At the PBEsol+DMFT level, MoV2O6(001) surface in P42/mnm, tetragonal (slab thickness = 8.2 Å) shows a largest paramagnetic-state d-shell local moment at long times of 0.510 μ_B, a maximum equal-time d-shell moment of 1.671 μ_B and a mass enhancement m*/m of 1.529.

At the PBEsol+DMFT level, manganese replacing iron (Mn_Fe) (site 2 of 5) in Co3Fe5B8 in Pmm2, orthorhombic (20% Mn-doped) shows a largest paramagnetic-state d-shell local moment at long times of 0.983 μ_B and a maximum equal-time d-shell moment of 2.092 μ_B.

At the PBEsol+DMFT level, Al2Pd2Ti3 in R-3m, rhombohedral shows a largest paramagnetic-state d-shell local moment at long times of 0.674 μ_B and a maximum equal-time d-shell moment of 1.751 μ_B.

According to PBEsol+DMFT, chromium replacing copper (Cr_Cu) (site 1 of 2) in kesterite SnZnCu2Se4 in I-4, tetragonal (substituted fraction x = 1/8) has a largest paramagnetic-state d-shell local moment at long times of 4.701 μ_B and a maximum equal-time d-shell moment of 4.734 μ_B.

At the PBEsol+DMFT level, InMoO4 in Cmmm, orthorhombic shows a largest paramagnetic-state d-shell local moment at long times of 0.928 μ_B and a maximum equal-time d-shell moment of 1.650 μ_B.

At the PBEsol+DMFT level, indium replacing manganese (In_Mn) in MnSe in P4/nmm, tetragonal (substituted fraction x = 1/16) shows a largest paramagnetic-state d-shell local moment at long times of 4.116 μ_B and a maximum equal-time d-shell moment of 4.197 μ_B.

According to PBEsol+DMFT, Cu3Ni in C2/m, monoclinic has a largest paramagnetic-state d-shell local moment at long times of 0.122 μ_B and a maximum equal-time d-shell moment of 0.963 μ_B.

According to PBEsol+DMFT, ZnFe8 in I4/mmm, tetragonal has a largest paramagnetic-state d-shell local moment at long times of 2.016 μ_B and a maximum equal-time d-shell moment of 2.465 μ_B.

According to PBEsol+DMFT, MnNb2Si2 in P4/mbm, tetragonal (remark: not the ground state) has a largest paramagnetic-state d-shell local moment at long times of 2.746 μ_B and a maximum equal-time d-shell moment of 3.101 μ_B.

At the PBEsol+DMFT level, silver replacing nickel (Ag_Ni) (site 2 of 4) in Ni7Fe5Mn2 in P4/mmm, tetragonal (14.3% Ag-doped) shows a largest paramagnetic-state d-shell local moment at long times of 2.705 μ_B and a maximum equal-time d-shell moment of 3.096 μ_B.

According to PBEsol+DMFT, Ga substituting for Si in Cu2MnSiSe4 in Pmn21 (1 in 4) has a largest paramagnetic-state d-shell local moment at long times of 4.792 μ_B and a maximum equal-time d-shell moment of 4.814 μ_B.

According to PBEsol+DMFT, Co3Cu in P-6m2 has a largest paramagnetic-state d-shell local moment at long times of 0.910 μ_B and a maximum equal-time d-shell moment of 1.608 μ_B.

At the PBEsol+DMFT level, Cu2CoAlTi in Cmcm, orthorhombic shows a largest paramagnetic-state d-shell local moment at long times of 0.458 μ_B, a maximum equal-time d-shell moment of 1.615 μ_B and a mass enhancement m*/m of 1.655.

According to PBEsol+DMFT, TiRh3 in Pm-3m has a largest paramagnetic-state d-shell local moment at long times of 0.092 μ_B and a maximum equal-time d-shell moment of 1.556 μ_B.

According to PBEsol+DMFT, gallium replacing silicon (Ga_Si) in Mn2YSi2 in I4/mmm, tetragonal (10% Ga-doped) has a largest paramagnetic-state d-shell local moment at long times of 2.038 μ_B and a maximum equal-time d-shell moment of 2.667 μ_B.

According to PBEsol+DMFT, a neutral strontium-site vacancy (V_Sr) (next to 4 Rh and 4 Si) in ordered SrRhGe0.5Si0.5 in P4mm, tetragonal (calculated in a cell of 24 atoms) has a largest paramagnetic-state d-shell local moment at long times of 0.043 μ_B and a maximum equal-time d-shell moment of 1.154 μ_B.

According to PBEsol+DMFT, sulfur replacing oxygen (S_O) (next to 1 Cr) in In2CrSbO8 in Cmmm, orthorhombic (substituted fraction x = 1/16) has a largest paramagnetic-state d-shell local moment at long times of 1.757 μ_B and a maximum equal-time d-shell moment of 2.336 μ_B.

According to PBEsol+DMFT, neutral scandium on the vanadium site (Sc_V) in VScF6 in Fm-3m, cubic (calculated in a cell of 32 atoms) has a largest paramagnetic-state d-shell local moment at long times of 1.960 μ_B and a maximum equal-time d-shell moment of 2.079 μ_B.

According to PBEsol+DMFT, NiPtFe2 in I4/mmm, tetragonal has a largest paramagnetic-state d-shell local moment at long times of 2.462 μ_B and a maximum equal-time d-shell moment of 2.732 μ_B.

At the PBEsol+DMFT level, Al6RuSi2 in P-62m, hexagonal shows a largest paramagnetic-state d-shell local moment at long times of 0.062 μ_B, a maximum equal-time d-shell moment of 1.330 μ_B and a mass enhancement m*/m of 1.023.

According to PBEsol+DMFT, Ti6NO2 in P-31m, trigonal has a largest paramagnetic-state d-shell local moment at long times of 0.129 μ_B, a maximum equal-time d-shell moment of 1.581 μ_B and a mass enhancement m*/m of 1.218.

At the PBEsol+DMFT level, paramontroseite VO2 shows a largest paramagnetic-state d-shell local moment at long times of 0.704 μ_B and a maximum equal-time d-shell moment of 1.585 μ_B.

At the PBEsol+DMFT level, V substituting for Mo in 2H-MoSe2 in P63/mmc (25% V) shows a largest paramagnetic-state d-shell local moment at long times of 0.567 μ_B and a maximum equal-time d-shell moment of 1.859 μ_B.

According to PBEsol+DMFT, a neutral palladium-site vacancy (V_Pd) (11-fold site) in Pd5MnAs in P4/mmm, tetragonal (calculated in a cell of 28 atoms) has a largest paramagnetic-state d-shell local moment at long times of 4.257 μ_B and a maximum equal-time d-shell moment of 4.319 μ_B.